Simulation summary

compound	system	theory	shortest N(adsorbate)-Cu(surface) bond length [Å]	largest change in d(C–N) from the free to the adsorbed molecule [Å]	largest change in d(N–H) from the free to the adsorbed molecule [Å]	largest-magnitude change in C-C bond length on adsorption (signed) [Å]
N,N'-di-tert-butylacetamidine adsorbed on bare Cu(111)	molecular adsorption, coverage 0.67 nm⁻²	r2SCAN+rVV10	2.30	0.068	0.012	-0.011